First-principles data

r2SCAN run on O atom at the [12̄10]-axis symmetric tilt grain boundary on the (101̄3) plane of hcp Ru, substitutional at a Ru site 2.0 Å from the GB plane, one solute per 0.67 nm² (remark: this method missed its lab check) finished: segregation energy relative to an interstitial site in bulk Ru (negative = favorable segregation) = -0.42 eV